Simulation summary

Within ωB97X-D3(BJ), gaseous Ru(CO)4(py)⁺ (doublet, cation of: tetracarbonyl(pyridine)ruthenium) is found to have a minimum Ru–C distance between central atom and ligand of 1.934 Å, a maximum centre-to-ligand Ru–C distance of 1.988 Å, a Ru–N distance of 2.143 Å, a smallest C–Ru–C bond angle of 91 deg, a largest angle subtended at Ru by two C atoms of 168 deg and a θ_min(C–Ru–N) of 88 deg.